Calculated properties

GeSeS [P21/c] by r²SCAN+rVV10 → formation energy -0.34 eV per atom
ZrTe2Br5 [C2/m] by r²SCAN+rVV10 → m*_DOS (electrons) 1.2 m_0, effective density of states at the conduction band edge at 300 K 3.1e+19 cm⁻³, ΔE to next CB 1.01 eV, hole effective mass 2.0 m_0, density of states effective mass of holes 3.2 m_0, effective density of states at the valence band edge at 300 K 1.4e+20 cm⁻³
NiRhS4 [P21/c] by r2SCAN meta-GGA → DOS at EF 0.46 per eV per atom
HfAlSi [Cmcm] by r2SCAN meta-GGA → Im ε_inter at ħω = 0.5 eV 59, Im ε_inter at ħω = 0.75 eV 37, Im ε_inter at ħω = 1 eV 26, Im ε_inter at ħω = 1.25 eV 22, Im ε_inter at ħω = 1.5 eV 22, Im ε_inter at ħω = 2 eV 24
LaYRu4 [R3m] by r2SCAN meta-GGA → bare plasma frequency ωpl 3.25 eV, square root of the mean-square Fermi velocity 2.62 ×10⁵ m/s, ρ·λ 14.9 ×10⁻¹⁶ Ω m², ħω_p,min 2.73 eV, largest principal plasma frequency 3.48 eV, ρ0λ along the best axis 12.8 ×10⁻¹⁶ Ω m²
Rb2HgCdCl6 [I4/m] by r²SCAN+rVV10 → mean atoms-in-molecules (AIM) basin volume for Rb 28.5 Å^3, mean atoms-in-molecules (AIM) basin volume for Hg 19.3 Å^3, mean atoms-in-molecules (AIM) basin volume for Cd 15.5 Å^3, mean atoms-in-molecules (AIM) basin volume for Cl 30.9 Å^3
TlCaGeBr5 [C2/c] by r²SCAN+rVV10 → zz component of the Ge electric-field-gradient tensor in its principal axis system -3.87 ×10²¹ V/m², EFG asymmetry parameter η at the Ge site 0.19, size of the Ge NMR quadrupolar coupling CQ 18.4 MHz, frequency of the uppermost Ge NQR line 3.05 MHz
Hf4NbC5 [I4/m] by r2SCAN meta-GGA → C11 546 GPa, C12 123 GPa, C13 114 GPa, C33 551 GPa, C44 196 GPa, C66 204 GPa
Tb2GeNbN5 [Cmc21] by r2SCAN meta-GGA → m*_DOS (electrons) 0.57 m_0, effective density of states at the conduction band edge at 300 K 1.1e+19 cm⁻³, ΔE to next CB 0.89 eV, hole effective mass 0.92 m_0, density of states effective mass of holes 0.96 m_0, effective density of states at the valence band edge at 300 K 2.4e+19 cm⁻³
NaCrCl4 [C2/c] by r²SCAN+U+rVV10 → hole mass 18° off the bc-plane normal 5.6 m_0, mh* perpendicular to that direction 2.7 m_0
Ti2IrPd [P4/mmm] by r2SCAN meta-GGA → volume-normalised absorption cross-section of a small spherical particle in water over 400–700 nm 12 μm²/μm³, volume-normalised absorption cross-section of a small spherical particle in water over 700–1350 nm 4.7 μm²/μm³
Cu3Pd3Se8 [R-3m] by r2SCAN meta-GGA → mean atoms-in-molecules (AIM) basin volume for Cu 14.0 Å^3, mean atoms-in-molecules (AIM) basin volume for Pd 15.6 Å^3, mean atoms-in-molecules (AIM) basin volume for Se 24.1 Å^3
Na3GaB4O9 [P21/m] by HSE06 hybrid DFT → calculated band gap 6.37 eV
Sb8Se3S9 [P-1] by r²SCAN+rVV10 → ∂Eg/∂p -23.2 meV/GPa, calculated volumetric deformation potential of the energy gap 0.60 eV, incompressibility K 26.1 GPa
CaYPd2Si4 [Amm2] by r2SCAN meta-GGA → wavelength of the dip in reflectivity 480 nm, reflectivity at the dip 39 %
La6Ti3O5Se9 [C2/m] by r2SCAN meta-GGA → mean atoms-in-molecules (AIM) basin volume for La 20.1 Å^3, mean atoms-in-molecules (AIM) basin volume for Ti 9.7 Å^3, mean atoms-in-molecules (AIM) basin volume for O 13.1 Å^3, mean atoms-in-molecules (AIM) basin volume for Se 30.4 Å^3
NiIr3 [I4/mmm] by r2SCAN meta-GGA → Im ε_inter at ħω = 0.5 eV 202, Im ε_inter at ħω = 0.75 eV 131, Im ε_inter at ħω = 1 eV 93, Im ε_inter at ħω = 1.25 eV 61, Im ε_inter at ħω = 1.5 eV 52, Im ε_inter at ħω = 2 eV 35
La2Cu4Zn3Ga [P-4m2] by r2SCAN meta-GGA → Im ε_inter at ħω = 3 eV 6.5, Im ε_inter at ħω = 5 eV 6.2
Sr4RhSb [C2/c] by r2SCAN meta-GGA → total spin magnetization with SOC 0.15 μB per formula unit
Ag4Sn2Se5 [R-3m] by HSE06 hybrid DFT → calculated Eg (with SOC) 0.00 eV
CaCuCmO3Cl [P4/nmm] by r2SCAN meta-GGA → electron effective mass 1.10 m_0
HgOsCl6 [C2/c], 189Os Mössbauer spectrum by r²SCAN+rVV10 → Os isomer shift relative to a ¹⁸⁹Ir source 0.80 mm/s
HfMoSn4 [I4/mcm] by r2SCAN meta-GGA → hafnium 5d density of states at the Fermi energy per eV per hafnium atom 0.31, molybdenum 4d density of states at the Fermi energy per eV per molybdenum atom 0.21, tin 5s density of states at the Fermi energy per eV per tin atom 0.017, tin 5p density of states at the Fermi energy per eV per tin atom 0.089
Mg7Sn [I4/mmm] by r2SCAN meta-GGA → zz component of the Sn electric-field-gradient tensor in its principal axis system 3.55 ×10²¹ V/m², EFG asymmetry parameter η at the Sn site 0.00